{"formula": "a-Si₃N₄ with 4.3 NH₂/nm² and 4.3 NH/nm²", "case": "N atom (bonded to 2 C and Mo; 3.1 Å above the adsorbate-free surface's top heavy atom; one of 2 alike) of intact adsorbed Mo(NMe2)4, θ = 0.86 nm⁻²", "xc": "PBEsol ΔSCF on r²SCAN+rVV10 geometries", "remark": "not checked against measurements; one small patch, and a learned potential made the glass; the surface is metastable, as it has a lower form; partly dissociated, with a bond stretched by over 18%; a bond of the surface opens", "core-level N 1s binding-energy shift (relative to N bonded to 2 C and Mo in gaseous Mo(NMe2)4) [eV]": -0.11}
{"formula": "Te_i (intralayer) in free-standing monolayer 2H-MoTe₂", "xc": "r²SCAN+rVV10", "remark": "the same atoms are lower as another defect; not checked against measurements", "E_form of the neutral state, Te-rich limit (μ_Te = bulk Te) [eV]": 3.43, "defect formation energy in the neutral charge state, Mo-rich limit [eV]": 3.77, "defect formation energy in the neutral charge state, Te-rich limit [eV]": 3.43}
{"formula": "regular Ga-O bond near the a-HfO₂/a-InGa₃Zn₂O₈ interface", "case": "2.2 Å into the amorphous InGa3Zn2O8 from interface 1, total charge 0, reaction: Ga-O + NH3 → Ga-NH2 + H-O", "xc": "RPBE", "remark": "one path at one site in one model; not checked against measurements", "energy of the initial state with respect to the neutral site plus free NH₃ [eV]": 1.62}
{"formula": "perovskite CaHfO3", "case": "(110) film at +2% biaxial strain, space group Pnma, pseudocubic axes a ≤ b", "xc": "r²SCAN+rVV10", "remark": "not checked against measurements", "lattice parameter a [Å]": 3.970, "b-axis lattice constant [Å]": 3.970, "unit cell parameter c [Å]": 4.056, "V per formula unit [Å^3]": 63.86, "mean metal–anion–metal bridging angle between octahedra [°]": 146.5, "max. cell-angle deviation from 90° [°]": 2.5}
{"formula": "polar orthorhombic Hf₀.₅Zr₀.₅O₂ (space group Pca2_1) with 12.5% of the cations replaced by Gd and 12.5% by Ta", "case": "unstressed, one Hf₁₂Zr₁₂Gd₄Ta₄O₆₄ SQS, uniform polarization inversion, polar → tetragonal → reversed polar", "xc": "DFT-r2SCAN", "remark": "the same calculation in r2SCAN+rVV10 missed its lab check; real films switch at far lower fields", "forward intrinsic coercive field (maximum-slope estimate from the switching path) [MV/cm]": 7.7, "intrinsic E_c from the steepest slope of the path (backward) [MV/cm]": 9.7}
{"formula": "clean Cu(111) vs. SiOCH modelled as methylated a-SiO₂ with 2.8 Si-CH₃/nm² and 1.4 OH/nm²", "case": "initial uptake of bis(ethylcyclopentadienyl)ruthenium after the inhibitor butanethiol (100 Pa; a layer with a one-molecule gap in each cell wherever it stays), partial pressure of the precursor: 10 Pa", "xc": "transition-state theory on r²SCAN+rVV10 (no better than guessing on published processes)", "remark": "this method missed its lab check on sticking probabilities; first steps on ideal surfaces, not a film's selectivity; one patch of a glass that a learned potential made; the limits are for a further step that takes 1 s or no time; the slab may have a lower form; this approach missed its lab check on selectivity; uptake on Cu(111) may be too high; uptake on SiOCH may be too high", "lower limit of log10 of the uptake-rate ratio Cu(111)/SiOCH at 150 °C": -4.0, "upper limit of log10 of the uptake rate on Cu(111) over that on SiOCH at 150 °C": 0.0}
{"formula": "the second transition state in the aqueous cleavage of the Si-O bond of Si(CH3)(OH)2-OSi(OH)3 (a cluster model of a low-k organosilicate) by HF2⁻", "case": "3 further explicit waters, etchant at 1 mol/L, associative path; at this point: H transfer", "xc": "B3LYP-D4/C-PCM", "Si(central)–O(leaving) bond length [Å]": 1.910, "absolute value of the imaginary frequency [cm^-1]": 219}
{"formula": "charge-compensated Y/Ga co-doped polar orthorhombic ZrO₂ (Pca2_1) with Y on 6.25% and Ga on 6.25% of cation sites and vacancies on 3.12% of O sites", "case": "zero stress, single Zr₂₈Y₂Ga₂O₆₂ SQS, single domain, axis 1 ∥ long axis, axis 3 ∥ P (fluorite reference)", "xc": "DFT-PBEsol", "remark": "not checked against measurements", "second-order elastic constant C44 [GPa]": 62, "second-order elastic constant C55 [GPa]": 56, "second-order elastic constant C66 [GPa]": 90}
{"formula": "SiO₂/Si(001)", "case": "O atom (bonded to 2 Si at 1.62 to 1.63 Å with an angle of 148°; 2.0 Å from the defect's centre; 0.7 Å into the Si from the interface) at a Si dangling bond (backed by two Si and one O) with added F (charge 0; 0.7 Å into the Si from the interface) in a stack", "xc": "PBEsol ΔSCF on HSE06 geometries", "remark": "atoms' shifts narrowly missed their lab check; one small model of the interface; includes this model's interface dipole", "O 1s CLS vs. mean BE inside defect-free a-SiO₂ [eV]": -1.28, "initial-state O 1s CLS vs. the mean line of the defect-free a-SiO₂ interior [eV]": 0.04, "final-state contribution to the O 1s core-level shift relative to the mean line inside defect-free amorphous SiO₂ [eV]": -1.32}
{"formula": "wurtzite GaN", "sg": "P63mc", "case": "Ir on Ga's site, net spin 0 μB at charge +2 and 1 μB at charge +1", "xc": "DFT-HSE06", "remark": "such barriers missed their lab check, and real ones can be far lower", "Marcus barrier for conduction-band electron capture by the +2 charge state [eV]": 0.58, "classical thermal barrier for hole capture from the 1D configuration-coordinate model, starting charge state +1 [eV]": 0.25, "Marcus barrier height for hole trapping at the defect with charge +1 [eV]": 0.21}
{"formula": "single molybdenum adatom on molybdenum (110) with ruthenium on a quarter of the top-layer lattice sites", "xc": "RPBE", "remark": "the same calculation in r2SCAN+rVV10 missed its lab check on metal adatoms; the added element's arrangement is assumed", "E_ads (vs. isolated atom, negative = bound) [eV]": -4.800}
{"formula": "one ruthenium adatom on a 1×1 commensurate niobium overlayer two atomic layers thick on W(110)", "xc": "transition-state theory on RPBE with r²SCAN+rVV10's prefactor", "remark": "not checked against measurements; the added element's arrangement is assumed", "per-path rate constant for hopping in the lowest-barrier direction at 25 °C [s⁻¹]": 360000, "per-path rate constant for hopping in the lowest-barrier direction at 100 °C [s⁻¹]": 7.5e+06, "per-path rate constant for hopping in the lowest-barrier direction at 250 °C [s⁻¹]": 2.4e+08, "per-path rate constant for hopping in the lowest-barrier direction at 400 °C [s⁻¹]": 1.7e+09}
{"formula": "the gas-phase dissociative ionization e⁻ + CaMe → Ca⁺ + CH3 + 2 e⁻", "xc": "CCSD(T)//ωB97X-D3(BJ)", "remark": "not checked against measurements", "thermodynamic energy threshold E_thr at 0 K [eV]": 7.51}
{"formula": "amorphous HfO2 on amorphous Al2O3", "case": "Hf atom (bonded to 6 O at 1.93 to 2.23 Å; 5.9 Å into the amorphous HfO2 from the interface) in a stack", "xc": "DFT-HSE06", "remark": "one small model of the interface", "IAO partial charge on Hf in the ground state [e]": 1.54}
{"formula": "amorphous In-Ga-Zn oxide (In:Ga:Zn = 2:1:1)", "case": "Zn atom (bonded to 5 O; to 4 O without the defect; 2.62 Å from the defect) at interstitial H (charge -1; as a hydroxyl; nearest metals Ga at 2.3 Å, Ga at 2.4 Å, Zn at 2.6 Å, Zn at 2.6 Å and Zn at 2.6 Å)", "xc": "HSE06 on r²SCAN geometries", "remark": "such values missed their lab check; a learned potential made the glass; it may ionize in a larger cell; metals trap two of the electrons, and in HSE06 such forms are almost never as stable as charge +1", "⁶⁷Zn quadrupolar coupling constant C_Q [MHz]": 16.1}
{"formula": "gaseous chlorotrimethylsilane (SiMe3Cl)", "case": "Si atom (bonded to 3 C and Cl), isolated gas-phase molecule", "xc": "r²SCAN ΔSCF on r²SCAN+rVV10 geometries", "silicon 2p3/2 ionisation energy referred to the vacuum level and calibrated against one measured line [eV]": 106.91, "ΔBE(Si 2p3/2) vs. gas-phase SiH₄ (reference Si bonded to 4 H) [eV]": -0.19, "initial-state Si 2p3/2 chemical shift referenced to Si bonded to 4 H atoms in the free SiH₄ molecule [eV]": 0.39, "final-state effect on the Si 2p3/2 core-electron binding energy shift from Si bonded to 4 H in gaseous SiH₄ [eV]": -0.58}
{"formula": "Si", "case": "substitutional Zn dopant (Zn_Si), M_tot = 1 μ_B at q = -1, M_tot = 0 μ_B at q = -2", "xc": "DFT-r2SCAN", "remark": "this level is far from its measurements; this method missed its lab check", "E(-1/-2) - E_VBM [eV]": 0.46, "E_CBM - E(-1/-2) [eV]": 0.31, "experiment": "Si (Fd-3m): defect level above the valence band = 0.31 eV (for Zn, double acceptor), defect level below the conduction band = 0.47 eV (for Zn, double acceptor, -/--, substitutional)"}
{"formula": "the gas-phase dissociative ionization e⁻ + InCl2(dmae) → InCl2 + dmae⁺ (rearranged) + 2 e⁻", "case": "dmae: 2-dimethylaminoethoxo", "xc": "r²SCAN-D4//ωB97X-D3(BJ)", "remark": "not checked against measurements", "thermodynamic energy threshold E_thr at 0 K [eV]": 8.80}
{"formula": "amorphous indium gallium oxide with an atomic In:Ga ratio of 1:1", "case": "O atom (neighbours Ga at 1.84 Å (which has 4 O), Ga at 1.88 Å (5 O), In at 2.24 Å (5 O); 3.86 Å from the defect) at an O vacancy (charge +2; the missing O was bonded to 2 In and 1 Ga; nearest metals In at 2.1 Å, In at 2.7 Å, Ga at 3.0 Å, Ga at 3.1 Å and Ga at 3.2 Å), broadening width 1 eV, energies corrected to reproduce the experimental peak in ZnO", "xc": "r²SCAN with a full core hole", "remark": "not checked against measurements; a learned potential made the glass; includes a lasting rearrangement of the glass", "O K-edge absorption intensity at the top of peak 1 of 3 (as a cross section) [Mb]": 1.06, "maximum cross-section σ_max of O K-edge absorption peak 2 of 3 [Mb]": 0.86, "O K-edge absorption cross section at the 3rd of 3 peaks [Mb]": 0.38}
{"formula": "clean MgO(100) slab", "case": "surface Mg atom (bonded to 5 O, and to C of the adsorbate; 0.1 Å above the adsorbate-free surface's top heavy atom) beside intact adsorbed CF2, θ = 0.71 nm⁻²", "xc": "r²SCAN ΔSCF on r²SCAN+rVV10 geometries", "remark": "its lab check passed, but had no case like this; its calibration, in a metal, may not carry over; at best metastable, as a reacted form is lower", "Mg 2p3/2 XPS binding energy referred to the vacuum level of the surface before adsorption and calibrated to a single measured peak [eV]": 53.48}
{"formula": "aqueous cleavage of the Si-N bond of SiCl(OH)2-NHSiH3 (a cluster model of nitride with leftover Cl) by H3PO4", "case": "3 additional explicit water molecules, 1 M etchant, associative mechanism", "xc": "B3LYP-D4/C-PCM", "remark": "this method missed its lab check; ωB97M-V's Si-N barriers are far below those from measured etch rates", "free-energy increase ΔG at 25 °C between the two states identified by ωB97M-V as setting the barrier [kJ/mol]": 47.3}
{"formula": "hydroxylated monoclinic ZrO2(-111), with 4.5 bridging OH per nm²", "case": "reaction O-H* + HfCl4 → O-HfCl3* + HCl at a full inhibitor layer of (dimethylamino)trimethylsilane (bound by SiMe3(NMe2) + H* → SiC3H9* + C2H7N; 3.0 per nm²), 1.33 nm² cell, gas at 10 Pa", "xc": "transition-state theory on r²SCAN+rVV10", "remark": "not checked against measurements; a higher saddle may lie on the way; from a constrained structure, not a true saddle; the true top may be higher; with estimated vibrations", "log10 of the frequency factor for reaction of the adsorbed molecule in s⁻¹ at 250 °C": 12.3, "decadic logarithm of the rate coefficient in s⁻¹ for reaction out of the adsorbed state at 250 °C": 1.9}
{"formula": "adsorbed HCOO on a ruthenium (0001) surface already covered with 1.3 ethylbenzene molecules per square nanometer", "case": "1.59 nm² cell, PhEt: ethylbenzene", "xc": "rev-vdW-DF2", "remark": "this method missed its lab check on clean surfaces; the clean surface's cell may differ in width", "adsorption energy difference from the bare surface (positive if weaker) [eV]": -0.08}
{"formula": "loss of H⁻ from SnH₃(NiPr₂) on gas-phase electron attachment to leave neutral SnH₂(NiPr₂)", "xc": "PBE0-D3(BJ)//ωB97X-D3(BJ)", "remark": "not checked against measurements", "thermodynamic energy threshold E_thr at 0 K [eV]": 2.25}